Computed values

With PBEsol ΔSCF on r²SCAN+rVV10 geometries, we obtain for a surface Al atom (bonded to 6 Ru and 3 Al, and to O of the adsorbate; 0.1 Å above the adsorbate-free surface's top heavy atom) beside intact adsorbed HCHO on bare RuAl(110) surface (1.00 nm⁻² coverage) (remark: its lab check passed, but had no case like this; its calibration, in a metal, may not carry over) a core-level Al 2p3/2 binding energy (from the Fermi level, calibrated to one measured line) of 72.29 eV.